Q: What does DFT-HSE06 give for monoclinic Cd3Hg3Se2Te4 (Cm) (ε_[010] = +1.2%, uniaxial)?
A: The theoretical smallest direct gap is 0.649 eV.

Task: estimate the DFT-r2SCAN result for tetragonal HfGeO4 (I41/amd).
Answer: theoretical smallest direct gap 4.964 eV

Task: estimate the optB88-vdW result for Ba3As2O8 (R-3m).
Answer: theoretical smallest direct gap 4.672 eV

Q: What does DFT-HSE06 give for rhombohedral BS (R3m)?
A: The theoretical smallest direct gap is 4.247 eV.

Experimentally, GaP0.6As0.4 (alloy, F-43m) has a smallest direct gap of 2.16 eV (polycrystal, 1e+17 carriers per cm³, 300 K, electroreflectance).
Task: estimate the DFT-HSE06 result for monoclinic Ga5P3As2 (C2).
Answer: theoretical smallest direct gap 2.222 eV

Task: estimate the HSEsol result for KMgBN2 (I-4m2).
Answer: theoretical smallest direct gap 2.457 eV

Task: estimate the DFT-HSE06 result for tetragonal Ga2SiSe (I-42d) ((100)-plane biaxial strain: +1%, cell clamped out of plane).
Answer: theoretical smallest direct gap 1.690 eV

In the lab, unstrained ZnGeP2 (chalcopyrite, I-42d) shows a smallest direct gap of 2.37 eV (298 K).
Task: estimate the DFT-HSE06 result for tetragonal ZnGeP2 (P-4m2) (+2% equibiaxial strain in (001)).
Answer: theoretical smallest direct gap 1.011 eV

Task: estimate the r2SCAN+D4 result for monoclinic PoTeSe4 (P2/m) (under +5.4% shear between [100] and [010]).
Answer: theoretical smallest direct gap 0.357 eV

Task: estimate the DFT-PBEsol result for orthorhombic IrAsTe (Pmn21) (-1% equibiaxial strain in (100)) (remark: doubtful: the gap is so narrow that the bands may be crossed or inverted).
Answer: theoretical smallest direct gap 1.239 eV

Experiment gives CsH (Fm-3m) a band gap of 4.4 eV (at zero pressure).
Q: What does DFT-HSE06 give for CsCl-type CsH (Pm-3m)?
A: The theoretical smallest direct gap is 3.666 eV.

Task: estimate the r2SCANh result for monoclinic Sr2SiF8 (C2/m) (ε_[001] = +3%, uniaxial).
Answer: theoretical smallest direct gap 8.568 eV, energy relative to the unstrained cell 4.322 meV/atom and uniaxial stress, positive in tension 3.202 GPa